Computed values

[PBEsol] ordered Hf₀.₂Zr₀.₈Zn [P4/mmm, no. 123], -0.8% uniaxial strain along [100]: calculated band gap = 0.00 eV
[HSE06+D3] Bi3SbSe2Te4 [Pm]: calculated band gap = 0.57 eV
[vdW-DF2] Ag3Cd2AsO6 [C2/m] (remark: doubtful: the gap is so narrow that the bands may be crossed or inverted): calculated band gap = 0.14 eV
[PBEsol] Ca-Y-Pt compound Ca₃YPt₄ [I4/mmm, no. 139]: calculated band gap = 0.00 eV
[MS-PBEl] Nb-Ir compound Nb₅Ir₇ [Pmm2, no. 25], +3.6% biaxial strain in the (001) plane, other dimensions held: calculated band gap = 0.00 eV
[HSE06] Ge₃Bi₂Te₆ [R3̄m, no. 166], +1.8% shear strain between [1-100] and [0001]: calculated band gap = 0.97 eV [measured: unstrained Ge3Bi2Te6 (R-3m): band gap 0.24 eV (0 K)]
[PBEsol] BeZn4Se2Te3 [R3m]: calculated band gap = 0.74 eV
[evGW@r2SCAN] ordered SnSe₀.₅Te₀.₅ [Pmn2₁, no. 31], +2.4% uniaxial strain along [100]: calculated band gap = 0.82 eV
[r2SCAN+SOC] Cr2Se2ClI [Pmm2]: calculated band gap = 0.19 eV
[PBEsol] CsMnBiCl₆ (cesium manganese bismuth chloride) [P312, no. 149]: calculated band gap = 2.37 eV
[HSE12] Cr2AgN [Pmmn] (remark: not the ground state): calculated band gap = 0.00 eV
[PBEsol+D3(BJ)] MgCd₃Zn₂Se₆ (magnesium cadmium zinc selenide) [Cm, no. 8], -1.5% biaxial strain in the (001) plane, other dimensions held: calculated band gap = 1.07 eV
[PBEsol] GaScO3 [R3m]: calculated band gap = 2.06 eV
[LAK] Sc-Ir-In compound Sc₅IrIn₄ [P4/mmm, no. 123], -1% biaxial strain in the (001) plane: calculated band gap = 0.00 eV
[HSE06] Gd₆CoTe₂ (gadolinium cobalt telluride) [P6̄2m, no. 189], -3% uniaxial strain along [0001] (remark: doubtful): calculated band gap = 0.00 eV
[HSE06] Ta-Nb compound Ta₅Nb [P3̄m1, no. 164]: calculated band gap = 0.00 eV
[HSEsol] Mg₂BeSeTe₂ [Imm2, no. 44]: calculated band gap = 2.41 eV
[r2SCAN-L] MnIn₂AlO₆ (manganese indium aluminum oxide) [R3, no. 146]: calculated band gap = 0.00 eV
[HSE06] In-Mo-Ir compound InMoIr₂ [P4/mmm, no. 123]: calculated band gap = 0.00 eV
[SOGGA11] Hg2Pb2SSe3 [P3m1]: calculated band gap = 0.79 eV
[SOGGA] MoMn₃S₄ (molybdenum manganese sulfide) [P4̄3m, no. 215] (remark: doubtful): calculated band gap = 0.00 eV
[HSE06] strontium peroxide [I4/mmm, no. 139]: calculated band gap = 4.59 eV
[r²SCAN] Ga4AlP5 [I-4m2]: calculated band gap = 1.86 eV
[PBEsol] Cr₃NbZr₂N₆ (chromium niobium zirconium nitride) [P3m1, no. 156], on the lattice of Cr3NbTi2N6: calculated band gap = 0.00 eV
[HSE06+D3] CuAs2O6 [P-1], -1.6% uniaxial strain along [010]: calculated band gap = 3.93 eV
[rVV10] C₁₂H₁₄N₂O₂Se₄ [P2₁/c, no. 14], on the lattice of C12H14N2O2S4: calculated band gap = 0.76 eV
[HISS] C₂₆H₁₇F₂NO₄ [P1̄, no. 2], at 2 GPa: calculated band gap = 3.91 eV
[r2SCAN+rVV10] CrRu2Ir6 [C2/m], +1.6% biaxial strain in the (001) plane: calculated band gap = 0.00 eV
[LAK] PtAs2 [Pa-3]: calculated band gap = 0.30 eV [measured: band gap 0.5 eV (polycrystal, thermal gap, approximate, sintered sample, resistivity vs temperature)]
[HSE06] VGeO₄ [I4₁md, no. 109]: calculated band gap = 2.77 eV
[r2SCAN0] SnRb₂ClBr₅ [I4mm, no. 107]: calculated band gap = 3.63 eV
[HSE06] zinc metasilicate [Ibam, no. 72], +2% uniaxial strain along [001], other dimensions held: calculated band gap = 5.28 eV